Relaxed structures from a DFT study of Bi at the Σ9 (114)[1-10] symmetric tilt grain boundary in bcc Mo

They can include metastable forms and reference structures, such as a clean host or a free molecule. Learned potentials proposed many of the starting structures, and made any amorphous part.

A slab (1 Bi and 143 Mo atoms), relaxed in r2SCAN with the first 20 atoms held:
144
Lattice="8.9117 0 0 0 9.4523 0 0 0 38.85" pbc="T T F"
Mo 3.34 0.533 18.124
Mo 7.796 0.533 18.124
Mo 1.112 5.259 18.124
Mo 5.568 5.259 18.124
Mo 3.34 3.082 18.81
Mo 7.796 3.082 18.81
Mo 1.112 7.808 18.81
Mo 5.568 7.808 18.81
Mo 1.112 3.729 20.151
Mo 5.568 3.729 20.151
Mo 3.34 8.455 20.151
Mo 7.796 8.455 20.151
Mo 1.112 1.107 20.379
Mo 5.568 1.107 20.379
Mo 3.34 5.833 20.379
Mo 7.796 5.833 20.379
Mo 3.34 3.213 21.536
Mo 7.796 3.213 21.536
Mo 1.112 7.939 21.536
Mo 5.568 7.939 21.536
Mo 1.112 1.049 6.497
Mo 5.567 1.049 6.497
Mo 3.34 5.776 6.497
Mo 7.795 5.776 6.497
Mo 1.11 3.508 7.136
Mo 5.566 3.508 7.136
Mo 3.338 8.234 7.136
Mo 7.794 8.234 7.136
Mo 3.338 1.495 7.759
Mo 7.794 1.495 7.759
Mo 1.11 6.221 7.759
Mo 5.566 6.221 7.759
Mo 3.339 4.136 8.454
Mo 7.795 4.136 8.454
Mo 1.111 8.862 8.454
Mo 5.567 8.862 8.454
Mo 1.111 2.075 9.287
Mo 5.567 2.075 9.287
Mo 3.339 6.801 9.287
Mo 7.795 6.801 9.287
Mo 1.11 4.682 10.005
Mo 5.566 4.682 10.005
Mo 3.338 9.408 10.005
Mo 7.794 9.408 10.005
Mo 3.339 2.569 10.749
Mo 7.795 2.569 10.749
Mo 1.111 7.295 10.749
Mo 5.567 7.295 10.749
Mo 1.111 0.455 11.473
Mo 5.567 0.455 11.473
Mo 3.339 5.181 11.473
Mo 7.795 5.181 11.473
Mo 1.111 3.088 12.248
Mo 5.567 3.088 12.248
Mo 3.339 7.814 12.248
Mo 7.795 7.815 12.248
Mo 3.339 0.99 12.961
Mo 7.795 0.99 12.961
Mo 1.111 5.716 12.961
Mo 5.567 5.716 12.961
Mo 3.339 3.628 13.723
Mo 7.795 3.628 13.724
Mo 1.111 8.354 13.724
Mo 5.567 8.354 13.724
Mo 1.112 1.516 14.447
Mo 5.567 1.516 14.447
Mo 3.34 6.242 14.447
Mo 7.795 6.242 14.447
Mo 1.112 4.141 15.204
Mo 5.568 4.14 15.204
Mo 3.34 8.867 15.204
Mo 7.796 8.867 15.204
Mo 3.341 2.019 15.926
Mo 7.796 2.019 15.926
Mo 1.113 6.745 15.926
Mo 5.569 6.745 15.926
Mo 3.341 4.676 16.702
Mo 7.797 4.676 16.703
Mo 1.113 9.402 16.703
Mo 5.569 9.402 16.703
Mo 1.113 2.556 17.425
Mo 5.569 2.556 17.425
Mo 3.341 7.282 17.424
Mo 7.797 7.282 17.424
Mo 3.339 0.648 22.167
Mo 7.796 0.648 22.166
Mo 1.112 5.374 22.163
Mo 5.568 5.374 22.163
Mo 1.112 2.687 22.933
Mo 5.569 2.686 22.932
Mo 3.34 7.411 22.926
Mo 7.796 7.412 22.931
Mo 1.113 0.085 23.627
Mo 5.566 0.085 23.627
Mo 3.34 4.811 23.637
Mo 7.796 4.811 23.634
Mo 3.338 2.158 24.422
Mo 7.795 2.155 24.423
Mo 1.11 6.882 24.421
Mo 5.567 6.882 24.42
Mo 1.11 4.279 25.129
Mo 5.568 4.279 25.13
Mo 3.339 9.007 25.137
Mo 7.795 9.007 25.133
Mo 1.107 1.651 25.885
Mo 5.569 1.651 25.884
Mo 3.338 6.372 25.873
Mo 7.794 6.377 25.884
Mo 3.338 3.748 26.617
Mo 7.794 3.76 26.604
Mo 1.111 8.487 26.597
Mo 5.565 8.487 26.596
Mo 3.338 1.115 27.384
Mo 7.793 1.119 27.394
Mo 1.111 5.843 27.386
Mo 5.565 5.843 27.385
Mo 1.117 3.233 28.099
Mo 5.559 3.233 28.101
Mo 3.337 7.955 28.096
Mo 7.793 7.957 28.11
Mo 1.104 0.634 28.847
Mo 5.57 0.633 28.846
Mo 3.337 5.362 28.844
Mo 7.792 5.348 28.851
Mo 3.338 2.729 29.617
Mo 7.794 2.752 29.554
Mo 1.109 7.469 29.561
Mo 5.565 7.47 29.561
Mo 3.337 0.038 30.326
Mo 7.793 0.061 30.418
Mo 1.121 4.822 30.396
Mo 5.555 4.821 30.396
Mo 1.049 2.17 31.079
Mo 5.624 2.17 31.078
Mo 3.337 6.873 31.09
Mo 7.793 6.922 31.109
Mo 3.336 4.178 31.655
Mo 7.792 4.194 31.708
Mo 1.142 8.907 31.718
Mo 5.535 8.908 31.718
Mo 7.793 1.756 32.354
Mo 1.115 6.456 32.351
Mo 5.564 6.458 32.351
Bi 3.337 1.452 32.899

A slab (1 Bi and 144 Mo atoms), relaxed in r2SCAN with the first 20 atoms held:
145
Lattice="8.9117 0 0 0 9.4523 0 0 0 38.85" pbc="T T F"
Mo 3.34 0.533 18.124
Mo 7.796 0.533 18.124
Mo 1.112 5.259 18.124
Mo 5.568 5.259 18.124
Mo 3.34 3.082 18.81
Mo 7.796 3.082 18.81
Mo 1.112 7.808 18.81
Mo 5.568 7.808 18.81
Mo 1.112 3.729 20.151
Mo 5.568 3.729 20.151
Mo 3.34 8.455 20.151
Mo 7.796 8.455 20.151
Mo 1.112 1.107 20.379
Mo 5.568 1.107 20.379
Mo 3.34 5.833 20.379
Mo 7.796 5.833 20.379
Mo 3.34 3.213 21.536
Mo 7.796 3.213 21.536
Mo 1.112 7.939 21.536
Mo 5.568 7.939 21.536
Bi 7.793 2.892 5.161
Mo 1.116 1.104 6.465
Mo 5.564 1.104 6.465
Mo 7.794 5.629 6.505
Mo 3.339 5.706 6.498
Mo 1.093 3.565 7.104
Mo 5.582 3.565 7.105
Mo 3.336 8.25 7.126
Mo 7.792 8.248 7.165
Mo 3.337 1.51 7.726
Mo 7.793 1.476 7.788
Mo 1.118 6.216 7.769
Mo 5.556 6.216 7.769
Mo 1.116 8.865 8.44
Mo 5.56 8.865 8.44
Mo 7.794 4.142 8.488
Mo 3.338 4.156 8.481
Mo 1.116 2.075 9.294
Mo 5.56 2.075 9.294
Mo 3.338 6.809 9.272
Mo 7.794 6.822 9.258
Mo 1.114 4.684 10.008
Mo 5.56 4.684 10.008
Mo 3.337 9.411 9.987
Mo 7.793 9.404 10.024
Mo 3.338 2.569 10.742
Mo 1.114 7.304 10.746
Mo 5.562 7.305 10.746
Mo 7.794 2.56 10.756
Mo 1.115 0.456 11.467
Mo 5.562 0.456 11.467
Mo 3.339 5.187 11.477
Mo 7.794 5.181 11.471
Mo 3.339 7.818 12.243
Mo 7.794 7.818 12.242
Mo 1.111 3.093 12.251
Mo 5.566 3.092 12.251
Mo 3.338 0.994 12.955
Mo 7.794 0.997 12.961
Mo 1.111 5.72 12.962
Mo 5.566 5.719 12.962
Mo 3.339 3.63 13.724
Mo 7.795 3.632 13.726
Mo 1.111 8.358 13.724
Mo 5.567 8.357 13.724
Mo 1.111 1.519 14.445
Mo 5.567 1.519 14.445
Mo 3.339 6.247 14.449
Mo 7.795 6.246 14.448
Mo 1.111 4.144 15.205
Mo 5.568 4.144 15.205
Mo 3.34 8.868 15.203
Mo 7.796 8.868 15.204
Mo 3.34 2.021 15.926
Mo 7.796 2.02 15.927
Mo 1.113 6.748 15.925
Mo 5.568 6.748 15.925
Mo 3.341 4.677 16.702
Mo 7.797 4.678 16.702
Mo 1.113 9.403 16.705
Mo 5.568 9.403 16.704
Mo 1.113 2.557 17.423
Mo 5.569 2.557 17.423
Mo 3.341 7.283 17.425
Mo 7.797 7.283 17.424
Mo 3.34 0.647 22.167
Mo 7.796 0.647 22.167
Mo 1.112 5.373 22.167
Mo 5.568 5.373 22.167
Mo 1.113 2.684 22.931
Mo 5.569 2.684 22.931
Mo 3.341 7.41 22.932
Mo 7.797 7.41 22.932
Mo 1.112 0.083 23.63
Mo 5.568 0.083 23.63
Mo 3.34 4.809 23.63
Mo 7.796 4.81 23.63
Mo 3.339 2.154 24.424
Mo 7.795 2.154 24.423
Mo 1.111 6.881 24.424
Mo 5.567 6.881 24.424
Mo 1.111 4.278 25.135
Mo 5.567 4.278 25.135
Mo 3.339 9.004 25.135
Mo 7.795 9.004 25.135
Mo 1.111 1.646 25.885
Mo 5.567 1.646 25.885
Mo 3.339 6.372 25.885
Mo 7.794 6.372 25.885
Mo 3.339 3.756 26.596
Mo 7.795 3.756 26.596
Mo 1.111 8.482 26.596
Mo 5.567 8.482 26.596
Mo 3.338 1.113 27.388
Mo 7.794 1.113 27.388
Mo 1.11 5.839 27.388
Mo 5.566 5.839 27.388
Mo 1.11 3.229 28.105
Mo 5.566 3.229 28.105
Mo 3.338 7.955 28.105
Mo 7.794 7.955 28.105
Mo 1.109 0.617 28.847
Mo 5.565 0.617 28.847
Mo 3.337 5.343 28.847
Mo 7.793 5.343 28.848
Mo 3.338 2.735 29.562
Mo 7.794 2.735 29.562
Mo 1.11 7.461 29.562
Mo 5.566 7.461 29.562
Mo 3.338 0.069 30.402
Mo 7.794 0.069 30.402
Mo 1.11 4.795 30.402
Mo 5.566 4.795 30.402
Mo 1.11 2.155 31.094
Mo 5.566 2.155 31.094
Mo 3.338 6.881 31.094
Mo 7.794 6.881 31.094
Mo 3.337 4.172 31.713
Mo 7.793 4.172 31.713
Mo 1.109 8.898 31.713
Mo 5.565 8.898 31.713
Mo 3.338 1.714 32.356
Mo 7.794 1.714 32.356
Mo 1.11 6.44 32.356
Mo 5.566 6.44 32.356

A slab (1 Bi and 144 Mo atoms), relaxed in r2SCAN with the first 20 atoms held:
145
Lattice="8.9117 0 0 0 9.4523 0 0 0 38.85" pbc="T T F"
Mo 3.34 0.533 18.124
Mo 7.796 0.533 18.124
Mo 1.112 5.259 18.124
Mo 5.568 5.259 18.124
Mo 3.34 3.082 18.81
Mo 7.796 3.082 18.81
Mo 1.112 7.808 18.81
Mo 5.568 7.808 18.81
Mo 1.112 3.729 20.151
Mo 5.568 3.729 20.151
Mo 3.34 8.455 20.151
Mo 7.796 8.455 20.151
Mo 1.112 1.107 20.379
Mo 5.568 1.107 20.379
Mo 3.34 5.833 20.379
Mo 7.796 5.833 20.379
Mo 3.34 3.213 21.536
Mo 7.796 3.213 21.536
Mo 1.112 7.939 21.536
Mo 5.568 7.939 21.536
Mo 1.115 1.055 6.496
Mo 5.571 1.054 6.496
Mo 3.342 5.781 6.496
Mo 7.798 5.781 6.496
Mo 1.113 3.513 7.136
Mo 5.569 3.513 7.136
Mo 3.341 8.239 7.136
Mo 7.796 8.239 7.136
Mo 3.341 1.5 7.759
Mo 7.796 1.5 7.759
Mo 1.113 6.226 7.759
Mo 5.569 6.226 7.759
Mo 3.342 4.141 8.453
Mo 7.798 4.141 8.453
Mo 1.114 8.867 8.453
Mo 5.57 8.867 8.453
Mo 1.114 2.079 9.286
Mo 5.569 2.079 9.286
Mo 3.342 6.806 9.286
Mo 7.798 6.806 9.286
Mo 1.113 4.687 10.005
Mo 5.569 4.687 10.005
Mo 3.341 9.413 10.005
Mo 7.796 9.413 10.005
Mo 3.341 2.573 10.749
Mo 7.797 2.573 10.749
Mo 1.113 7.3 10.749
Mo 5.569 7.3 10.749
Mo 1.113 0.459 11.473
Mo 5.569 0.459 11.473
Mo 3.341 5.185 11.473
Mo 7.797 5.185 11.473
Mo 1.113 3.092 12.247
Mo 5.569 3.092 12.247
Mo 3.341 7.818 12.247
Mo 7.797 7.818 12.247
Mo 3.341 0.993 12.961
Mo 7.797 0.993 12.961
Mo 1.113 5.719 12.961
Mo 5.569 5.719 12.961
Mo 3.341 3.63 13.723
Mo 7.797 3.63 13.723
Mo 1.113 8.357 13.723
Mo 5.569 8.357 13.723
Mo 1.113 1.519 14.447
Mo 5.569 1.519 14.447
Mo 3.341 6.245 14.447
Mo 7.797 6.245 14.447
Mo 1.114 4.142 15.204
Mo 5.569 4.142 15.204
Mo 3.341 8.868 15.204
Mo 7.797 8.868 15.204
Mo 3.342 2.021 15.926
Mo 7.797 2.021 15.926
Mo 1.114 6.747 15.926
Mo 5.569 6.747 15.926
Mo 3.342 4.677 16.703
Mo 7.797 4.677 16.703
Mo 1.114 9.403 16.703
Mo 5.57 9.403 16.703
Mo 1.114 2.557 17.424
Mo 5.57 2.557 17.424
Mo 3.342 7.283 17.424
Mo 7.798 7.283 17.424
Mo 3.34 0.648 22.166
Mo 7.796 0.649 22.166
Mo 1.112 5.373 22.166
Mo 5.568 5.374 22.165
Mo 1.113 2.685 22.934
Mo 5.569 2.686 22.932
Mo 3.341 7.411 22.931
Mo 7.798 7.412 22.931
Mo 1.113 0.086 23.628
Mo 5.569 0.085 23.628
Mo 3.341 4.812 23.631
Mo 7.797 4.812 23.63
Mo 3.339 2.157 24.424
Mo 7.797 2.157 24.424
Mo 1.112 6.883 24.427
Mo 5.568 6.882 24.422
Mo 1.112 4.28 25.134
Mo 5.568 4.281 25.13
Mo 3.34 9.006 25.133
Mo 7.796 9.006 25.133
Mo 1.112 1.647 25.89
Mo 5.568 1.651 25.881
Mo 3.34 6.376 25.885
Mo 7.796 6.375 25.885
Mo 3.337 3.759 26.598
Mo 7.799 3.759 26.598
Mo 1.112 8.489 26.591
Mo 5.568 8.486 26.593
Mo 3.337 1.119 27.39
Mo 7.799 1.119 27.391
Mo 1.112 5.844 27.394
Mo 5.568 5.845 27.387
Mo 1.111 3.235 28.118
Mo 5.567 3.241 28.092
Mo 3.337 7.959 28.103
Mo 7.798 7.959 28.103
Mo 5.567 0.624 28.834
Mo 1.111 0.614 28.868
Mo 3.341 5.351 28.852
Mo 7.792 5.352 28.853
Mo 3.346 2.745 29.573
Mo 7.79 2.745 29.573
Mo 1.112 7.459 29.553
Mo 5.567 7.469 29.557
Mo 3.333 0.061 30.388
Mo 7.802 0.061 30.389
Mo 1.112 4.803 30.402
Mo 5.567 4.812 30.402
Mo 5.568 2.168 31.044
Mo 1.111 2.191 31.105
Mo 3.338 6.889 31.085
Mo 7.798 6.889 31.085
Mo 3.361 4.185 31.733
Mo 7.773 4.185 31.733
Mo 5.566 8.956 31.703
Mo 1.111 8.893 31.784
Mo 3.377 1.715 32.365
Mo 7.759 1.716 32.365
Mo 1.113 6.474 32.367
Mo 5.568 6.474 32.351
Bi 1.112 1.46 34.037

A slab (1 Bi and 143 Mo atoms), relaxed in r2SCAN with the first 20 atoms held:
144
Lattice="8.9117 0 0 0 9.4523 0 0 0 38.85" pbc="T T F"
Mo 3.34 0.533 18.124
Mo 7.796 0.533 18.124
Mo 1.112 5.259 18.124
Mo 5.568 5.259 18.124
Mo 3.34 3.082 18.81
Mo 7.796 3.082 18.81
Mo 1.112 7.808 18.81
Mo 5.568 7.808 18.81
Mo 1.112 3.729 20.151
Mo 5.568 3.729 20.151
Mo 3.34 8.455 20.151
Mo 7.796 8.455 20.151
Mo 1.112 1.107 20.379
Mo 5.568 1.107 20.379
Mo 3.34 5.833 20.379
Mo 7.796 5.833 20.379
Mo 3.34 3.213 21.536
Mo 7.796 3.213 21.536
Mo 1.112 7.939 21.536
Mo 5.568 7.939 21.536
Mo 1.113 0.543 6.482
Mo 5.566 0.976 6.511
Bi 1.109 3.455 6.457
Mo 3.362 5.837 6.515
Mo 7.769 5.836 6.516
Mo 5.566 3.475 7.145
Mo 3.342 8.308 7.115
Mo 7.789 8.306 7.118
Mo 5.563 6.265 7.72
Mo 3.301 1.479 7.756
Mo 7.83 1.479 7.756
Mo 1.11 6.283 7.788
Mo 3.356 4.172 8.461
Mo 7.775 4.172 8.46
Mo 5.565 8.893 8.487
Mo 1.109 8.826 8.568
Mo 1.11 2.084 9.249
Mo 5.566 2.09 9.264
Mo 3.337 6.802 9.31
Mo 7.792 6.803 9.309
Mo 1.109 4.666 9.973
Mo 5.565 4.686 9.997
Mo 3.351 9.431 10.002
Mo 7.779 9.43 10.003
Mo 3.336 2.583 10.747
Mo 7.795 2.584 10.747
Mo 5.565 7.301 10.748
Mo 1.111 7.295 10.774
Mo 1.11 0.471 11.48
Mo 5.566 0.47 11.487
Mo 3.337 5.185 11.473
Mo 7.795 5.186 11.473
Mo 1.11 3.094 12.241
Mo 5.567 3.097 12.229
Mo 3.338 7.824 12.262
Mo 7.794 7.824 12.262
Mo 1.11 5.717 12.944
Mo 3.339 1.002 12.959
Mo 7.793 1.001 12.96
Mo 5.566 5.721 12.952
Mo 3.337 3.634 13.726
Mo 7.797 3.634 13.726
Mo 1.111 8.356 13.737
Mo 5.566 8.36 13.727
Mo 1.111 1.522 14.446
Mo 3.341 6.246 14.448
Mo 7.793 6.245 14.449
Mo 5.567 1.522 14.452
Mo 1.112 4.144 15.202
Mo 5.568 4.141 15.202
Mo 3.34 8.872 15.21
Mo 7.795 8.872 15.209
Mo 3.338 2.022 15.926
Mo 7.797 2.022 15.926
Mo 1.112 6.747 15.921
Mo 5.569 6.746 15.925
Mo 3.341 4.679 16.705
Mo 7.796 4.678 16.706
Mo 1.113 9.405 16.707
Mo 5.568 9.404 16.703
Mo 1.113 2.558 17.423
Mo 5.569 2.557 17.427
Mo 3.341 7.283 17.424
Mo 7.797 7.283 17.424
Mo 3.34 0.647 22.167
Mo 7.796 0.647 22.167
Mo 1.112 5.373 22.167
Mo 5.568 5.373 22.167
Mo 1.113 2.684 22.931
Mo 5.569 2.684 22.931
Mo 3.341 7.41 22.932
Mo 7.797 7.41 22.932
Mo 1.112 0.083 23.63
Mo 5.568 0.083 23.63
Mo 3.34 4.81 23.63
Mo 7.796 4.81 23.63
Mo 3.339 2.154 24.423
Mo 7.795 2.154 24.423
Mo 1.111 6.881 24.423
Mo 5.567 6.881 24.423
Mo 1.111 4.278 25.135
Mo 5.567 4.277 25.135
Mo 3.339 9.004 25.135
Mo 7.795 9.004 25.135
Mo 1.111 1.646 25.885
Mo 5.566 1.646 25.885
Mo 3.339 6.372 25.885
Mo 7.794 6.372 25.885
Mo 3.339 3.756 26.596
Mo 7.795 3.756 26.596
Mo 1.111 8.482 26.596
Mo 5.567 8.482 26.596
Mo 3.338 1.113 27.388
Mo 7.794 1.113 27.388
Mo 1.11 5.839 27.388
Mo 5.566 5.839 27.388
Mo 1.11 3.229 28.105
Mo 5.566 3.229 28.105
Mo 3.338 7.955 28.105
Mo 7.794 7.955 28.105
Mo 1.109 0.617 28.847
Mo 5.565 0.617 28.847
Mo 3.337 5.343 28.847
Mo 7.793 5.343 28.847
Mo 3.338 2.735 29.561
Mo 7.794 2.735 29.561
Mo 1.11 7.461 29.562
Mo 5.566 7.461 29.561
Mo 3.338 0.069 30.401
Mo 7.794 0.069 30.401
Mo 1.11 4.795 30.401
Mo 5.566 4.795 30.401
Mo 1.11 2.155 31.093
Mo 5.566 2.155 31.094
Mo 3.338 6.881 31.094
Mo 7.793 6.881 31.094
Mo 3.337 4.172 31.713
Mo 7.792 4.172 31.713
Mo 1.109 8.898 31.713
Mo 5.564 8.898 31.713
Mo 3.338 1.714 32.356
Mo 7.794 1.714 32.356
Mo 1.11 6.439 32.356
Mo 5.566 6.44 32.356
